DFT results

GePb3C3Sn (Cm, No. 8) by r2SCAN => average distance between Pb and its 3 nearest neighbours 2.350 Å